Simulation summary

PBEsol ΔSCF on r2SCAN+rVV10 geometries run on bare CoSi2(111) slab whose topmost trilayer is Si–Co–Si, surface Co atom (bonded to 7 Si, and to Si of the adsorbate; 0.5 Å below the adsorbate-free surface's top heavy atom) beside reacted SiH2Cl2 (split into ClH2Si (on Co and Si) and Cl (on Co and Si)), adsorbate coverage of 0.91 per nm² (remark: its lab check passed, but had no case like this; its calibration, in a metal, may not carry over; other products may be lower) finished: core-level Co 2p3/2 binding energy (from the Fermi level, calibrated to one measured line) = 778.89 eV
ωB97X-D3(BJ) run on gaseous Rh(hfac)(C2H4)⁻, doublet, anion of: (ethylene)(hexafluoroacetylacetonato)rhodium finished: shortest Rh-O distance (center to ligand) = 2.162 Å, longest Rh-O distance (center to ligand) = 2.231 Å, Rh-C distance (center to ligand) = 2.051 Å, smallest C2H4-Rh-O angle = 118 degrees, largest C2H4-Rh-O angle = 156 degrees, O-Rh-O angle = 85 degrees
LAK on r2SCAN geometries run on In-Ga-Zn oxide (amorphous, 1:3:2 metal atomic ratio), O atom (bonded to 2 Ga and 1 Zn; 3.05 Å from the defect) at an O vacancy (charge +2; the missing O was bonded to 1 In and 2 Ga; nearest metals Ga at 2.3 Å, In at 2.3 Å, Ga at 2.8 Å, Ga at 3.2 Å and Ga at 3.2 Å) (remark: such values missed their lab check; a learned potential made the glass; the sign means little, as η is near 1) finished: quadrupole coupling C_Q of ¹⁷O = -4.14 MHz
transition-state theory on ωB97M-V//r2SCAN+rVV10 run on a-HfO2 with an OH site density of 6.7 sites/nm², HfCl4 adsorbed on a full inhibitor layer of 3-hexyne (bound by hexyne + H* → C6H11*; 2.5 per nm²), 1.19 nm² slab cell, gas phase at 10 Pa (remark: not checked against measurements; one patch of a glass that a learned potential made; with estimated vibrations) finished: log10 of the equilibrium fractional coverage by the intact molecule, ignoring reactions (250 °C) = 0.0
LC-ωPBE-D3(BJ)/SMD//B3LYP-D4 with no outer waters run on aqueous conversion of [Ga(C2H3N3)(OH)(H2O)4]²⁺ (octahedral, singlet, ligand bound by 1 ring N, protonated at ring N) to [Ga(C2H3N3)(OH)(H2O)3]²⁺ (trigonal bipyramidal, singlet, ligand bound by 1 ring N, protonated at ring N), balanced by liquid water; ligand, in any protonation state: 1,2,4-triazole (remark: not checked against measurements) finished: standard Gibbs energy change at 25 °C = 12.2 kJ/mol
PW6B95-D3(BJ)//ωB97X-D3(BJ) (ωB97X-V for some structures) run on gas-phase reaction MoO2Br2 + Si(CH3)(OSiH3)3 → MoO(OSi(OSiH3)3)(CH3)Br2, second reactant: a molecular model of a methyl; surface modeled: a low-k organosilicate (remark: not checked against measurements; another of the model's groups binds in the highest saddle, which may lie too low) finished: activation enthalpy at 298 K (from separated reactants, singlet path) = 116.2 kJ/mol
binary-encounter-Bethe (BEB) theory on Hartree-Fock orbitals with an ωB97M-V threshold run on gaseous BH3(thf), name: trihydrido(tetrahydrofuran)boron (remark: not checked against measurements) finished: total electron-impact ionization cross section at 12 eV = 0.353 Å², total electron-impact ionization cross section at 15 eV = 1.46 Å², total electron-impact ionization cross section at 20 eV = 4.26 Å², total electron-impact ionization cross section at 30 eV = 8.88 Å², total electron-impact ionization cross section at 50 eV = 12.9 Å², total electron-impact ionization cross section at 70 eV = 13.9 Å²
scalar-relativistic Hartree-Fock run on isolated system of one neutral helium atom and one neutral silicon atom, ΔE = E_pair − ΣE_atom, lowest electronic state identified (remark: not checked against measurements) finished: interaction energy (0.6 Å apart) = 67.21 eV, interaction energy (0.7 Å apart) = 39.95 eV, interaction energy (0.8 Å apart) = 23.96 eV, interaction energy (0.9 Å apart) = 14.56 eV, interaction energy (1 Å apart) = 9.016 eV, interaction energy (1.1 Å apart) = 5.733 eV
ωB97X-D3(BJ) run on gas-phase oxidative addition of H2 to RhCl(PF3) to form RhH2Cl(PF3) finished: H-H distance (broken bond, in the product) = 2.02 Å, H-H Mayer bond order (broken bond, in the product) = 0.00, Rh-H distance (new bond in the product) = 1.50 Å, Rh-H Mayer bond order (new bond in the product) = 0.94, Hirshfeld charge on the Rh in the product = 0.27 e
DFT-r2SCAN run on amorphous In-Zn mixed oxide with a molar In-to-Zn ratio of 1:3, Zn atom (bonded to 3 O and 1 H; to 4 O without the defect; 1.72 Å from the defect) at an O vacancy holding one H (charge -1; as H on metal; the missing O was bonded to 1 In and 3 Zn; nearest metals Zn at 2.0 Å, Zn at 2.1 Å, Zn at 2.4 Å, In at 2.5 Å and Zn at 3.1 Å) (remark: not checked against measurements; a learned potential made the glass; it may ionize in a larger cell; metals trap two of the electrons, and in HSE06 such forms are almost never as stable as charge +1; includes a lasting rearrangement of the glass; without the cell's charged background, about 0.2 eV higher per unit of positive charge; with the core hole its sign may differ) finished: initial-state Zn 1s binding-energy shift (relative to its element's mean in the defect-free film) = 0.52 eV, initial-state Zn 1s binding-energy shift (relative to the same atom without the defect) = 0.39 eV
DD-r2SCAN run on bixbyite diindium trioxide [Ia-3], Ga(In) defect, In site in a shell of 6 O, mean radius 2.18 Å, charge states +1 and 0 with net moments of 1 μB and 0 μB respectively (remark: from an extrapolated curve; such barriers missed their lab check, and real ones can be far lower) finished: Marcus capture barrier (electron capture at charge +1) = 0.55 eV
PBE0-D3(BJ) run on gas-phase reaction Al(OEt)3 → AlH(OEt)2 + MeCHO finished: magnitude of the transition state's imaginary frequency = 300 cm-1, C-H distance in the transition state (breaking bond) = 2.045 Å, Al-O distance in the transition state (breaking bond) = 1.934 Å, Al-H distance in the transition state (forming bond) = 1.648 Å
a mean-field microkinetic model on rev-vdW-DF2 (worse than guessing on published processes) run on thermal atomic layer deposition of Mo on Mo(321) using MoO2I2, O2 and H2, pulsed in that order, doses: 10 Pa for 2 s then 100 Pa for 10 s then 100 Pa for 10 s, with 5 s purges (remark: this model missed its lab check; every site acts as a step edge in the model; saturation is unsure, as dense layers rebuild the surface; no growth of Mo, with solid MoO2 favoured; that may be false, as this functional puts deposition too far uphill) finished: net Mo growth per cycle (100 °C) = 0.00 atoms/nm², net Mo growth per cycle (200 °C) = 0.00 atoms/nm², net Mo growth per cycle (400 °C) = 0.00 atoms/nm²
DFT-r2SCAN run on Si_Hf in the Ru(0001)/a-HfO2/Ru(0001) stack, 3.0 Å from the outermost atomic plane of the electrode at interface 1, coordinated by 5 O and 3 Ru, 10.5×10¹³ cm⁻² (remark: one site in one model; includes another atom's leaving its site; includes a wider rearrangement of the stack; not checked against measurements) finished: formation energy at the electrode's Fermi level (against Si and hcp Hf) = 2.17 eV
transition-state theory on optB88-vdW//r2SCAN+rVV10 run on amorphous TiO2 with 4.1 OH per nm², reaction O-[C4H12NSi]* + Ti(NMe2)4 → O-Ti(NMe2)3* + [C4H12NSi]NMe2* (Ti(NMe2)4 = tetrakis(dimethylamido)titanium) at a full inhibitor layer of bis(dimethylamino)dimethylsilane (bound by SiMe2(NMe2)2 + H* → SiC4H12N* + C2H7N; 2.0 per nm²), less one molecule per cell,, 1.46 nm² cell, gas at 10 Pa (remark: not checked against measurements; from a constrained structure, not a true saddle; one patch of a glass that a learned potential made; the product can fall back, so it assumes a further step that takes 1 s; the true top may be higher; with estimated vibrations) finished: log10 of the net rate per site in s⁻¹, ignoring competing reactions (150 °C) = -11.9, log10 of the net rate per site in s⁻¹, ignoring competing reactions (250 °C) = -11.1, log10 of the net rate per site in s⁻¹, ignoring competing reactions (350 °C) = -11.0
LAK + Boltzmann transport with a constant mean free path run on AlPtHf [P-62m], at the r2SCAN equilibrium geometry (remark: not checked against measurements) finished: transverse orbital magnetoresistance Δρ/ρ (averaged over three axes, with field times mean free path at 100 T nm) = 0.87 %, transverse orbital magnetoresistance Δρ/ρ (averaged over three axes, with field times mean free path at 1000 T nm) = 27 %, longitudinal orbital magnetoresistance Δρ/ρ (averaged over three axes, with field times mean free path at 100 T nm) = 0.41 %, longitudinal orbital magnetoresistance Δρ/ρ (averaged over three axes, with field times mean free path at 1000 T nm) = 10 %
DD-RSH-CAM run on beta-trisilicon tetranitride, substitutional vanadium on the silicon site (remark: this method missed its lab check on levels) finished: zero phonon line (electron capture at charge 0) = 4.09 eV, relaxation energy (electron capture at charge 0) = 0.89 eV, mean phonon energy (electron capture at charge 0) = 115 meV, lower bound on the Huang Rhys factor (electron capture at charge 0) = 7.8, classical barrier to nonradiative capture (electron capture at charge 0) = 2.86 eV, emission peak if radiative (electron capture at charge 0) = 3.20 eV
r2SCAN-D4//ωB97X-D3(BJ) run on gaseous C4H2, name: butadiyne finished: adiabatic ionization energy = 9.68 eV
CCSD(T)//ωB97X-D3(BJ) run on reaction Ni(O2CH)(g) + e⁻ → Ni⁺(g) + O2CH⁻(g) + e⁻ (remark: not checked against measurements) finished: thermochemical threshold energy at 0 K = 8.43 eV
ωB97M-V//r2SCAN+rVV10 run on SiH2Cl2 adsorbed on hydroxylated rutile SnO2(110), with 4.7 terminal OH and 4.7 bridging OH per nm², undissociated, 0.78 molecules/nm² (remark: not checked against measurements; depends on the slab's thickness) finished: adsorption energy (negative if bound) = -0.47 eV
one-shot HSE06 on r2SCAN+rVV10 orbitals and geometries run on a free-standing (001) film of 6 cation layers cut from monoclinic (P21/c) Hf0.5Zr0.5O2, Hf and Zr in alternate planes, with 3 H2O taken up on each face per 27 Å² cell (remark: not checked against measurements) finished: energy relative to the bulk monoclinic (P21/c) phase and free H2O at 0 K = -63.2 meV per cation, energy of the crystal that it was cut from relative to the bulk monoclinic (P21/c) phase = 0.1 meV per cation
ωB97M-V/SMD//B3LYP-D4 run on second intermediate minimum along the reaction coordinate for Si–N scission by HF in the water-solvated silicon nitride model cluster Si(NH2)3-N(SiH3)2, 3 further explicit waters, etchant at 1 mol/L, associative path; at this point: adduct finished: Si-N Wiberg bond order (bond to the leaving group) = 0.68, intrinsic atomic orbital charge on the central Si = 1.78 e, intrinsic atomic orbital charge on the leaving N = -1.34 e, Si-F Wiberg bond order (new bond) = 0.57
r2SCAN+rVV10 on rescaled rev-vdW-DF2 geometries run on In in place of one Si atom in the top plane of the Ru/Si-terminated CsCl-type RuSi(110) surface (remark: the same calculation in rev-vdW-DF2 missed its lab check on pure metals) finished: substitution energy (In taken from gaseous InH3 minus 3/2 H2, Si returned to solid Si) = -2.12 eV, segregation energy (from the like site 4.2 Å deep, negative if this site is favored) = -2.24 eV
PBE0-D3(BJ)/SMD//B3LYP-D4 with no outer waters and a literature proton hydration energy run on aqueous protolytic equilibrium [Ru(H2PO4)(H2O)5]²⁺ ⇄ [Ru(HPO4)(H2O)5]⁺ + H⁺, ligand, in any protonation state: phosphate (remark: the same calculation in ωB97M-V/SMD missed its lab check; the method's mean absolute error on like measurements is 4.1 log units) finished: pKa at 25 °C = -2.2